Calculated properties

Within VASP (PBE, initial state), H3C–Si(NH)–O–Si–OCH3 dimers at +1.5% strain is found to have a core-level shift (CLS) of O 1s of 0.24 eV and a ΔBE(Si 2p, left atom) of 0.30 eV.
Within r²SCAN+rVV10, LiZnVS4 (I-4, no. 82) is found to have a total magnetic moment per atom of 0.0 μB/atom.
Within VASP (PBEsol with hybrid band edges), a solid solution of 50 mol% WSe2 in WS2, Nb-doped at a level of 10^20.66 cm⁻³, after growth at 650 °C with anion share 0.3 (remark: an upper limit) is found to have a log10 of the compensating charge concentration in cm⁻³ of 12.
Within a learned potential, on a structure that the potential relaxed and DFT didn't, SrPrFe2Si4 (Pm, no. 6) is found to have a volume after relaxation with a machine-learning interatomic potential instead of DFT of 17.62 A^3/atom, a MLFF formation energy E_form of the MLFF-optimised structure without DFT re-optimisation of -0.460 eV/atom and an energy relative to competing phases from a machine-learning potential, on a geometry optimized with the potential but not with DFT of 83 meV/atom.